Crystal & Symmetry & Case & Functional & Result \\
\hline
CuNiAl12 & R-3 & -1% uniaxial strain along [11-20] & BEEF-vdW & density of states within about 0.4 eV of the Fermi level 0.393 states/eV per atom \\
Cu4Al2InBS8 & C2 & +1% biaxial strain in the (001) plane & DD-r²SCANH & computed band gap 2.69 eV \\
Sc5Sb4S & I4/mmm & - & HSEsol & volume 23.1 Å³ per atom \\
ZnSnBi2 & Pmmn, orthorhombic & ε = +2% along [001], all other strain components zero & r2SCAN meta-GGA & density of states within about 0.2 eV of the Fermi level 0.461 states/eV per atom; energy relative to the unstrained cell 2.673 meV/atom; uniaxial stress, positive in tension 1.496 GPa \\